[r2SCAN shifted to the HSE06 gap with spin–orbit coupling] Cs5BiO (Immm): refractive index at 589 nm (along a) = 2.68, refractive index at 589 nm (along b) = 2.89, refractive index at 589 nm (along c) = 3.26
[r2SCAN shifted to the HSE06 gap] AcTcO4Br (C2/m): refractive index at 589 nm (along b) = 1.87, refractive index at 589 nm (at 3° from a) = 2.03, refractive index at 589 nm (nearly perpendicular to the ab plane) = 2.05